DFT results

LiYbGa [P-6m2] | r2SCAN-L (remark: 4f levels left out) | computed electronic band gap 0.00 eV
Sc2 Te3 [Fddd] | LDA | computed electronic band gap 0.00 eV